[r2SCAN+rVV10] a-HfO2–TiO2–Sc2O3 (76 mol% HfO2, 19.8 mol% TiO2, 4.2 mol% Sc2O3) (remark: a learned potential made the glass): density = 8.028 g/cm3, elastic modulus = 131 GPa, average cation coordination number = 6.22, average bond distance = 2.075 angstrom, E_form = -3.65 eV atom⁻¹
[r2SCAN] amorphous Mo57Al28W15 alloy (at.%) (remark: a learned potential made the glass): density = 9.470 g/cm3, mean coordination number ⟨r⟩ = 12.6, average bond distance = 2.829 angstrom, E_form = 0.121 eV atom⁻¹
[r2SCAN+rVV10] a-Sb10Te79Se11 (at.%) (remark: a learned potential made the glass): density = 5.712 g/cm3, elastic modulus = 19.6 GPa, mean coordination number ⟨r⟩ = 2.36, average bond distance = 2.825 angstrom, E_form = 0.0735 eV atom⁻¹
[a learned potential] a-SiO2–La2O3–TiO2 (69.5 mol% SiO2, 22 mol% La2O3, 8.5 mol% TiO2): density = 3.912 g/cm3, number of atoms per unit volume = 67.47 atoms/nm³, average cation coordination number = 5.212
[r2SCAN+rVV10] a-In2O3–SiO2 (81.8 mol% In2O3, 18.2 mol% SiO2) (remark: a learned potential made the glass): density = 6.469 g/cm3, elastic modulus = 102 GPa, average cation coordination number = 5.45, average bond distance = 2.120 angstrom, E_form = -1.91 eV atom⁻¹
[r2SCAN+rVV10] a-Y2O3–HfO2–La2O3–Ta2O5 (40.9 mol% Y2O3, 42.5 mol% HfO2, 12.6 mol% La2O3, 3.9 mol% Ta2O5) (remark: a learned potential made the glass): density = 6.704 g/cm3, elastic modulus = 115 GPa, average cation coordination number = 6.43, average bond distance = 2.270 angstrom, E_form = -3.76 eV atom⁻¹
[r2SCAN+rVV10] a-SnO2–Al2O3–GeO2 (84.5 mol% SnO2, 7 mol% Al2O3, 8.6 mol% GeO2) (remark: a learned potential made the glass): density = 6.135 g/cm3, elastic modulus = 131 GPa, average cation coordination number = 5.71, average bond distance = 2.028 angstrom, E_form = -1.88 eV atom⁻¹
[r2SCAN+rVV10] amorphous As6Se67S27 (remark: a learned potential made the glass): density = 3.638 g/cm3, elastic modulus = 10.5 GPa, mean coordination number ⟨r⟩ = 2.06, average bond distance = 2.291 angstrom, E_form = 0.0861 eV atom⁻¹
[r2SCAN+rVV10] amorphous Ge39Se61 (remark: a learned potential made the glass): density = 4.451 g/cm3, elastic modulus = 21.0 GPa, mean coordination number ⟨r⟩ = 2.74, average bond distance = 2.404 angstrom, E_form = -0.185 eV atom⁻¹
[r2SCAN+rVV10] a-HfO2–SiO2–La2O3 (57.6 mol% HfO2, 37.7 mol% SiO2, 4.7 mol% La2O3) (remark: a learned potential made the glass): density = 6.464 g/cm3, elastic modulus = 95.8 GPa, average cation coordination number = 5.41, average bond distance = 2.022 angstrom, E_form = -3.43 eV atom⁻¹
[a learned potential] amorphous Mg48Si44Ti8 oxynitride with 17% N: density = 2.812 g/cm3, number of atoms per unit volume = 81.66 atoms/nm³, average cation coordination number = 4.466
[r2SCAN] amorphous Co72B18Ta10 (remark: a learned potential made the glass): density = 9.827 g/cm3, mean coordination number ⟨r⟩ = 12.2, average bond distance = 2.462 angstrom, E_form = 0.0113 eV atom⁻¹
[r2SCAN+rVV10] a-Ge29Sb30Te22S19 (at.%) (remark: a learned potential made the glass): density = 5.194 g/cm3, elastic modulus = 28.3 GPa, mean coordination number ⟨r⟩ = 2.91, average bond distance = 2.638 angstrom, E_form = -0.00499 eV atom⁻¹
[r2SCAN+rVV10] a-In20Ge37Te13S30 (at.%) (remark: a learned potential made the glass): density = 4.895 g/cm3, elastic modulus = 39.0 GPa, mean coordination number ⟨r⟩ = 3.35, average bond distance = 2.594 angstrom, E_form = -0.190 eV atom⁻¹
[r2SCAN+rVV10] a-Ta2O5–BaO (42.9 mol% Ta2O5, 57.1 mol% BaO) (remark: a learned potential made the glass): density = 6.715 g/cm3, elastic modulus = 58.2 GPa, average cation coordination number = 6.39, average bond distance = 2.360 angstrom, E_form = -3.20 eV atom⁻¹
[r2SCAN+rVV10] amorphous Al53Si35Zn12 oxide (remark: a learned potential made the glass): density = 3.029 g/cm3, elastic modulus = 103 GPa, average cation coordination number = 4.28, average bond distance = 1.770 angstrom, E_form = -2.95 eV atom⁻¹
[r2SCAN] amorphous Fe52B25Co13C10 (remark: a learned potential made the glass): density = 7.221 g/cm3, mean coordination number ⟨r⟩ = 11.5, average bond distance = 2.362 angstrom, E_form = 0.0759 eV atom⁻¹
[r2SCAN+rVV10] a-Ga30Ge25As15Se30 (at.%) (remark: a learned potential made the glass): density = 5.011 g/cm3, elastic modulus = 54.2 GPa, mean coordination number ⟨r⟩ = 3.55, average bond distance = 2.473 angstrom, E_form = -0.243 eV atom⁻¹
[r2SCAN+rVV10] a-TiO2-HfO2 (molar ratio 55:45) (remark: a learned potential made the glass): density = 6.704 g/cm3, elastic modulus = 143 GPa, average cation coordination number = 6.17, average bond distance = 2.033 angstrom, E_form = -3.50 eV atom⁻¹
[r2SCAN+rVV10] a-HfO2–SrO (69 mol% HfO2, 31 mol% SrO) (remark: a learned potential made the glass): density = 7.640 g/cm3, elastic modulus = 105 GPa, average cation coordination number = 6.29, average bond distance = 2.255 angstrom, E_form = -3.63 eV atom⁻¹
[r2SCAN+rVV10] a-Si21Sb13Te66 (at.%) (remark: a learned potential made the glass): density = 4.924 g/cm3, elastic modulus = 18.6 GPa, mean coordination number ⟨r⟩ = 2.63, average bond distance = 2.662 angstrom, E_form = 0.0158 eV atom⁻¹
[r2SCAN+rVV10] a-SiO2–Nb2O5–Ta2O5–PbO (48.9 mol% SiO2, 23.7 mol% Nb2O5, 20.1 mol% Ta2O5, 7.2 mol% PbO) (remark: a learned potential made the glass): density = 4.599 g/cm3, elastic modulus = 63.1 GPa, average cation coordination number = 4.90, average bond distance = 1.881 angstrom, E_form = -2.87 eV atom⁻¹
[r2SCAN+rVV10] a-Ge50Te13Se16S21 (at.%) (remark: a learned potential made the glass): density = 4.563 g/cm3, elastic modulus = 31.8 GPa, mean coordination number ⟨r⟩ = 2.99, average bond distance = 2.489 angstrom, E_form = -0.0856 eV atom⁻¹
[r2SCAN+rVV10] a-Ta2O5–Al2O3–SiO2–TiO2 (49.2 mol% Ta2O5, 17.5 mol% Al2O3, 23.3 mol% SiO2, 10 mol% TiO2) (remark: a learned potential made the glass): density = 6.073 g/cm3, elastic modulus = 97.4 GPa, average cation coordination number = 5.14, average bond distance = 1.886 angstrom, E_form = -3.05 eV atom⁻¹
[r2SCAN+rVV10] a-Ge6Te20Se74 (at.%) (remark: a learned potential made the glass): density = 4.628 g/cm3, elastic modulus = 14.7 GPa, mean coordination number ⟨r⟩ = 2.16, average bond distance = 2.464 angstrom, E_form = 0.0461 eV atom⁻¹
[r2SCAN+rVV10] a-Ga2O3-In2O3-SnO2 (molar ratio 28.2:24.4:47.3) (remark: a learned potential made the glass): density = 6.233 g/cm3, elastic modulus = 116 GPa, average cation coordination number = 5.33, average bond distance = 2.043 angstrom, E_form = -1.85 eV atom⁻¹
[r2SCAN+rVV10] a-Al2O3–Nb2O5–HfO2 (68.2 mol% Al2O3, 13.6 mol% Nb2O5, 18.2 mol% HfO2) (remark: a learned potential made the glass): density = 4.275 g/cm3, elastic modulus = 147 GPa, average cation coordination number = 4.98, average bond distance = 1.880 angstrom, E_form = -3.21 eV atom⁻¹
[r2SCAN+rVV10] a-Ta2O5–HfO2–Bi2O3–ZrO2 (25.7 mol% Ta2O5, 44.1 mol% HfO2, 21.3 mol% Bi2O3, 8.8 mol% ZrO2) (remark: a learned potential made the glass): density = 8.573 g/cm3, elastic modulus = 97.3 GPa, average cation coordination number = 6.07, average bond distance = 2.137 angstrom, E_form = -2.88 eV atom⁻¹
[r2SCAN+rVV10] a-SiO2–Al2O3 (96.9 mol% SiO2, 3.1 mol% Al2O3) (remark: a learned potential made the glass): density = 2.229 g/cm3, elastic modulus = 72.4 GPa, average cation coordination number = 4.00, average bond distance = 1.627 angstrom, E_form = -2.96 eV atom⁻¹
[r2SCAN+rVV10] a-In16Ge22Te62 (at.%) (remark: a learned potential made the glass): density = 5.575 g/cm3, elastic modulus = 24.6 GPa, mean coordination number ⟨r⟩ = 2.99, average bond distance = 2.775 angstrom, E_form = -0.0918 eV atom⁻¹
[r2SCAN] amorphous Fe66Hf20Ni14 alloy (at.%) (remark: a learned potential made the glass): density = 9.877 g/cm3, mean coordination number ⟨r⟩ = 12.5, average bond distance = 2.686 angstrom, E_form = -0.0132 eV atom⁻¹
[r2SCAN+rVV10] amorphous La75Mg25 oxynitride with 13% N (remark: a learned potential made the glass): density = 5.737 g/cm3, elastic modulus = 85.4 GPa, average cation coordination number = 5.64, average bond distance = 2.376 angstrom, E_form = -3.13 eV atom⁻¹